Computed values

Crystal & Space group & Functional & Result & experiment \\
\hline
Mn₃Ir₄Ga & No. 187 & r²SCAN & largest atomic moment 3.67 μB; magnetisation 0.00 T; size of the spin polarisation at Fermi level 0.00 %; lead of parallel spins over the best other order -305 meV per magnetic atom & - \\
CdZn₂TeSe₂ & No. 9 & r2SCAN+rVV10 & density 5.60 g/cm³; energy above competing phases 32 meV/atom; cohesive energy 2.79 eV/atom & - \\
Mg₂Sb₂O₇ & No. 2 & r²SCAN & net magnetic moment 0.00 μB/atom & - \\
Cu3Be2O5 & Pmmm & r2SCAN+U & volume 9.1 Å³/atom & - \\
MoGa₂As₄ & No. 82 & r²SCAN & net magnetic moment 0.00 μB/atom & - \\
AlCr₄O₁₂ & No. 161 & r2SCAN+U & density 2.84 g/cm³; energy above competing phases -10 meV/atom & - \\
InSe & No. 87 & DD-r2SCANH with spin-orbit coupling & excess of the least direct gap over the band gap by DD-r2SCANH 0.04 eV & - \\
SrO & No. 180 & r²SCAN & formation energy -2.76 eV/atom & SrO (NaCl type, Fm-3m): formation enthalpy -3.068 eV/atom (298 K) \\